DFT results

| Crystal | Space group | Functional | Result |
|---|---|---|---|
| BaPdBiSb | P21/m | DFT-HSE06 | D(E) averaged from about 0.4 eV below to about 0.4 eV above EF 0.331 states/eV per atom |
| Mg2HfO4 | C2/m | DFT-HSE06 | mean atomic volume 12.8 A^3/atom |